{"formula": "TaVSe5", "sg": "I4mm", "case": "at 3 GPa", "xc": "LDA", "mean density of states in a window of roughly ±0.2 eV centred on EF [states/eV per atom]": 0.606}
{"formula": "Al2 La1 N3", "sg": "P-3m1, #164", "xc": "PBE", "mean density of states in a window of roughly ±0.2 eV centred on EF [states/eV per atom]": 0.241}
{"formula": "Bi2 Ga3 P1", "sg": "Imm2, #44", "xc": "revPBE", "mean density of states in a window of roughly ±0.2 eV centred on EF [states/eV per atom]": 0.066}
{"formula": "Re1 S4 W1", "sg": "P-6m2, #187", "case": "6 GPa", "xc": "LDA", "mean density of states in a window of roughly ±0.2 eV centred on EF [states/eV per atom]": 0.548}
{"formula": "Pb1 Si7", "sg": "R3m, #160", "xc": "GFN1-xTB (tight binding)", "mean density of states in a window of roughly ±0.2 eV centred on EF [states/eV per atom]": 0.227}
{"formula": "As2 Cr1 Ni1 Se6", "sg": "C2, #5", "case": "4 GPa", "xc": "rev-vdW-DF2", "mean density of states in a window of roughly ±0.2 eV centred on EF [states/eV per atom]": 0.294, "spin polarization around the Fermi energy [%]": -4.02, "maximum local spin moment [μ_B]": 2.278}
{"formula": "Au2Cu2InSn", "sg": "I4mm", "xc": "revTPSS", "mean density of states in a window of roughly ±0.2 eV centred on EF [states/eV per atom]": 0.305}
{"formula": "L12 NiPd3", "xc": "PBEsol", "mean density of states in a window of roughly ±0.2 eV centred on EF [states/eV per atom]": 1.758, "average electron speed at the Fermi level [10⁵ m/s]": 2.677, "spin polarization around the Fermi energy [%]": -52.34, "modulus of rigidity (Hill average) [GPa]": 69.69, "VRH-averaged elastic modulus E [GPa]": 187.8, "elastic modulus C11 [GPa]": 262.4}
{"formula": "In1 Ni2 Sb1", "sg": "P2_1, #4", "case": "4 GPa", "xc": "PBEsol", "mean density of states in a window of roughly ±0.2 eV centred on EF [states/eV per atom]": 0.467}
{"formula": "rutile-type palladium difluoride", "xc": "PBE", "mean density of states in a window of roughly ±0.2 eV centred on EF [states/eV per atom]": 0.774}
{"formula": "Ag2 Cd1 Li1", "sg": "Fm-3m, #225", "xc": "PBEsol", "mean density of states in a window of roughly ±0.2 eV centred on EF [states/eV per atom]": 0.291, "average electron speed at the Fermi level [10⁵ m/s]": 12.11}
{"formula": "L12 Pt3Ni", "xc": "PBE", "mean density of states in a window of roughly ±0.2 eV centred on EF [states/eV per atom]": 1.547, "average electron speed at the Fermi level [10⁵ m/s]": 3.175, "maximum local spin moment [μ_B]": 0.604}
{"formula": "B1 N2 Sc1", "sg": "P-6m2, #187", "case": "in the unit cell of AlBN2", "xc": "optB88-vdW", "mean density of states in a window of roughly ±0.2 eV centred on EF [states/eV per atom]": 0.370}
{"formula": "YNbCoAu", "sg": "Amm2", "case": "at 12 GPa", "xc": "PBEsol", "remark": "doubtful: the average over energy may be far from the value at the Fermi level itself, and can even change the other way", "mean density of states in a window of roughly ±0.2 eV centred on EF [states/eV per atom]": 0.542}
{"formula": "Lu1 Pt1 Ta1 Zn1", "sg": "P4mm, #99", "xc": "PBEsol", "mean density of states in a window of roughly ±0.2 eV centred on EF [states/eV per atom]": 0.678, "average electron speed at the Fermi level [10⁵ m/s]": 3.781}
{"formula": "lutetium monosulfide (LuS)", "sg": "Fm-3m, #225", "case": "in the unit cell of YS", "xc": "r2SCAN", "mean density of states in a window of roughly ±0.2 eV centred on EF [states/eV per atom]": 0.451, "average electron speed at the Fermi level [10⁵ m/s]": 8.686}
{"formula": "Ga2B2N3P", "sg": "Pmm2", "case": "at 6 GPa", "xc": "vdW-DF-cx", "mean density of states in a window of roughly ±0.2 eV centred on EF [states/eV per atom]": 0.187}
{"formula": "HfZrSn2Se8", "case": "sheet", "xc": "PBEsol", "mean density of states in a window of roughly ±0.2 eV centred on EF [states/eV per atom]": 0.223}
{"formula": "hcp ruthenium metal", "case": "(10-10) plane strained biaxially by +1.5%", "xc": "PBEsol", "mean density of states in a window of roughly ±0.2 eV centred on EF [states/eV per atom]": 0.824, "average electron speed at the Fermi level [10⁵ m/s]": 6.401, "E_strain [meV per atom]": 13.15, "⟨σ∥⟩ (tension positive) [GPa]": 10.37}
{"formula": "B2 nickel monoaluminide", "sg": "Pm-3m, #221", "case": "uniaxially strained by -2% along [110]", "xc": "PBEsol", "mean density of states in a window of roughly ±0.2 eV centred on EF [states/eV per atom]": 0.407, "average electron speed at the Fermi level [10⁵ m/s]": 7.092, "E_strain [meV per atom]": 3.862, "applied uniaxial stress (σ > 0 for tension) [GPa]": -5.043}
{"formula": "Cr3GaB4", "sg": "Pmmm", "case": "+3.6% biaxial strain in the (001) plane", "xc": "PBE+rVV10L", "mean density of states in a window of roughly ±0.2 eV centred on EF [states/eV per atom]": 0.615, "E_strain [meV per atom]": 33.26, "⟨σ∥⟩ (tension positive) [GPa]": 16.10}
{"formula": "Al6 Ta1 Ti1", "sg": "P4/mmm, #123", "case": "(001) plane strained biaxially by +1%", "xc": "LDA", "mean density of states in a window of roughly ±0.2 eV centred on EF [states/eV per atom]": 0.291, "E_strain [meV per atom]": 3.022, "⟨σ∥⟩ (tension positive) [GPa]": 3.064}
{"formula": "Cu3 Ni3 Sn2", "sg": "Amm2, #38", "case": "(001) plane strained biaxially by -1.5%", "xc": "PBEsol", "mean density of states in a window of roughly ±0.2 eV centred on EF [states/eV per atom]": 0.511, "E_strain [meV per atom]": 4.809, "⟨σ∥⟩ (tension positive) [GPa]": -3.700}
{"formula": "tungsten silicide (WSi2)", "sg": "Fm-3m, #225", "xc": "PBE", "mean density of states in a window of roughly ±0.2 eV centred on EF [states/eV per atom]": 0.778}
{"formula": "B1 In1 P2", "sg": "P-3m1, #164", "xc": "LDA", "mean density of states in a window of roughly ±0.2 eV centred on EF [states/eV per atom]": 0.361}
{"formula": "Ge1 Si1 Sn1", "sg": "P3m1, #156", "case": "uniaxially strained by +1.2% along [0001]", "xc": "revPBE", "mean density of states in a window of roughly ±0.2 eV centred on EF [states/eV per atom]": 0.030}
{"formula": "Se1 Te1 Zr1", "sg": "P3m1, #156", "xc": "rVV10", "mean density of states in a window of roughly ±0.2 eV centred on EF [states/eV per atom]": 0.254, "average electron speed at the Fermi level [10⁵ m/s]": 4.209}
{"formula": "Ge7 Pb3", "sg": "Cm, #8", "case": "in the unit cell of Sn3Ge7", "xc": "PBE", "mean density of states in a window of roughly ±0.2 eV centred on EF [states/eV per atom]": 0.104}
{"formula": "indium metal (In)", "sg": "I-43d, #220", "case": "(001) plane strained biaxially by -3%", "xc": "LDA", "mean density of states in a window of roughly ±0.2 eV centred on EF [states/eV per atom]": 0.512, "⟨σ∥⟩ (tension positive) [GPa]": -1.024}
{"formula": "O2 S1 Sn1 Sr1", "sg": "P4/mmm, #123", "case": "3 GPa", "xc": "PBEsol", "remark": "doubtful", "mean density of states in a window of roughly ±0.2 eV centred on EF [states/eV per atom]": 0.043}
{"formula": "B2 Fe1 Ni1", "sg": "P2_1/m, #11", "case": "uniaxially strained by +0.8% along [001]", "xc": "PBEsol", "mean density of states in a window of roughly ±0.2 eV centred on EF [states/eV per atom]": 0.435, "E_strain [meV per atom]": 0.414, "applied uniaxial stress (σ > 0 for tension) [GPa]": 1.294}
{"formula": "Fe4 Ni1", "sg": "Fmmm, #69", "xc": "PBEsol", "mean density of states in a window of roughly ±0.2 eV centred on EF [states/eV per atom]": 1.086, "spin polarization around the Fermi energy [%]": 10.63, "maximum local spin moment [μ_B]": 2.332}